Calculations on CaTaB₄ (P6/mmm) with r2SCAN yield a heat of formation of -0.59 eV per atom.